La3CaH11 [R3m] was studied in r²SCAN, where its formation energy from the elements equals -0.7 eV/atom.
Si: the Si(001) surface with 3 F added, structure ede219 was studied in PBEsol, where its energy difference ΔE with respect to the starting configuration equals -1.99 eV.
Within r²SCAN+rVV10, the (0001) facet of Cd3Na2Cl8 [R-3m] is found to have a VBM depth below vacuum of 6.6 eV.
H at an interstitial site (H_i) in Ag2SiSe3 [P1] was studied in r²SCAN+rVV10, against HSE06's band edges, where its donor CTL below the CB minimum equals 1.17 eV, its acceptor level of interstitial hydrogen above the valence-band maximum equals 0.89 eV and its energy separation between the deepest defect level and the nearest band edge equals 0.89 eV.
the NbN-gated AlN/GaN heterostructure (ε = −1.5%, barrier thickness 8 ML, In at channel plane 3) was studied in LDA (remark: planes in order from the GaN), where its sheet carrier concentration equals 21.7 10¹²/cm², its minimum nitride-plane buckling Δz_min equals 0.57 Å, its 2DEG depth equals 5.56 Å and its subband splitting energy equals 1.12 eV.
the −1%-strained H3CO–Si(NH)(O)–O–Si–H dimer structure was studied in GGA-PBE, where its destabilisation due to strain and steric congestion equals 1.09 eV per dimer and its ionization energy (IE) equals 3.66 eV.
Na2ZrTeO6 [P21/c] was studied in r²SCAN, where its formation energy from the elements equals -2.2 eV/atom.
Within PBEsol barriers and modes in the five-frequency model, a dilute solid solution of antimony in silver at 375 °C is found to have a log10 impurity diffusivity [cm^2/s] of -14.09.
Within r²SCAN+rVV10, the (001) facet of CdTlAsS3 [Cmce] is found to have an ionisation potential from a semi-local functional of 4.77 eV and an electron affinity (semilocal DFT) of 2.87 eV.
Within r²SCAN, Co2BeO4 [Pnma] is found to have a magnetic moment per atom of 0.0 μ_B/atom.
⅔ SH + ⅓ SiH3 on Si(111) was studied in LDA, where its E_grafting equals -0.425 eV per site.
Within r²SCAN, the (211) surface of L10 PdZn [P4/mmm] is found to have a surface formation energy of 1.6 J m-2.